Computed values

[MACE-MPA-0 (machine-learned potential)] AgMg4Zn (space group Cmmm) (remark: doubtful: the cell and its end members may not have kept one structure): energy relative to the composition-weighted average of AgZn5 and AgMg5 in their P-62m forms = -42.04 meV/atom